Simulation summary

ordered Mg$_{0.5}$Zn$_{0.5}$F$_{2}$ (P$\bar{4}$2$_{1}$m, #113); SevenNet-0+D3(BJ) (machine-learned potential); volume 12 Å³ per atom